First-principles data

compound & symmetry & theory & result \\
\hline
TlZnInF6 & Imma & DFT (r2SCAN) & electron DOS effective mass 2.3 m₀; 300 K effective density of conduction-band states N$_{C}$ 8.6e+19 cm^-3; energy separation to the next conduction band 0.09 eV; effective hole mass 1.8 m₀; effective hole mass for density of states calculations 2.1 m₀; effective density of states in the valence band at 300 K 7.8e+19 cm^-3 \\
monoclinic RbCaTiCl$_{6}$ & C2/c & r2SCAN+U+rVV10 & electron DOS effective mass 9.3 m₀; 300 K effective density of conduction-band states N$_{C}$ 7.2e+20 cm^-3; separation between the lowest conduction band and the next one of the same spin 0.00 eV; absolute energy difference between the majority- and minority-spin conduction band edges 0.64 eV; effective hole mass 20 m₀; effective hole mass for density of states calculations 7.0 m₀ \\
Pb2YTaO6 & C2/m & DFT (r2SCAN) & electron DOS effective mass 0.37 m₀; 300 K effective density of conduction-band states N$_{C}$ 5.7e+18 cm^-3; energy separation to the next conduction band 1.31 eV; effective hole mass 0.92 m₀; effective hole mass for density of states calculations 1.4 m₀; effective density of states in the valence band at 300 K 4.1e+19 cm^-3 \\
monoclinic Cs$_{4}$Rb$_{2}$ZnCoO$_{5}$ & Cm & r2SCAN+U & electron DOS effective mass 0.44 m₀; 300 K effective density of conduction-band states N$_{C}$ 7.4e+18 cm^-3; separation between the lowest conduction band and the next one of the same spin 0.76 eV; effective hole mass for density of states calculations 22 m₀; effective density of states in the valence band at 300 K 2.5e+21 cm^-3; energy offset ΔE to the next same-spin valence band 0.13 eV \\